Simulation summary

Q: What does MACE-MPA-0 (machine-learned potential) give for IrNi3Ge2Si2 [Pm]?
A: The lowest ω_opt(Γ) (< 0 if imaginary) is 98.89 1/cm.

Task: estimate the MACE-MPA-0 (machine-learned potential) result for Ca3Zn2O5 [R-3m].
Answer: lowest ω_opt(Γ) (< 0 if imaginary) 68.53 1/cm

Q: What does PBEsol give for fluorite-type PtIn2 ((001) in-plane biaxial strain of -2%)?
A: The lowest ω_opt(Γ) (< 0 if imaginary) is 131.1 1/cm.

Task: estimate the PET-OMAD-S (machine-learned potential) result for C2 V1 W1 Zr1 [R3m].
Answer: lowest ω_opt(Γ) (< 0 if imaginary) 103.3 1/cm

Q: What does PET-OMat-S (machine-learned potential) give for Au1 Bi1 I1 P1 [R3m] (remark: doubtful: it relaxed to a cell whose proportions differ from the given one's by over 8%)?
A: The lowest ω_opt(Γ) (< 0 if imaginary) is 45.13 1/cm.

Q: What does PET-OMat-S (machine-learned potential) give for LaMnCoGe2 [I-4m2] (remark: not the ground state)?
A: The lowest ω_opt(Γ) (< 0 if imaginary) is 102.1 1/cm.

Task: estimate the PET-OMat-S (machine-learned potential) result for zinc-blende InAs [F-43m] (-2% biaxial strain in the (001) plane).
Answer: lowest ω_opt(Γ) (< 0 if imaginary) 202.9 1/cm

Task: estimate the PET-OMat-S (machine-learned potential) result for Mg5 S4 Se1 [Cm].
Answer: lowest ω_opt(Γ) (< 0 if imaginary) 70.39 1/cm

Task: estimate the PET-MAD-S 1.6+D3(BJ) (machine-learned potential) result for Al1 Ga1 N2 [P3m1].
Answer: lowest ω_opt(Γ) (< 0 if imaginary) 190.2 1/cm

Q: What does PBEsol give for LiGaC [F-43m]?
A: The lowest ω_opt(Γ) (< 0 if imaginary) is 447.9 1/cm.

Q: What does PET-MAD-S 1.6 (machine-learned potential) give for hexagonal-diamond Ge [P63/mmc] (shear strain of +3.6% between the [11-20] and [0001] directions)?
A: The lowest ω_opt(Γ) (< 0 if imaginary) is 62.29 1/cm.

Task: estimate the SevenNet-0 (machine-learned potential) result for Al2 La1 O6 Sc1 [I-42m].
Answer: lowest ω_opt(Γ) (< 0 if imaginary) -189.5 1/cm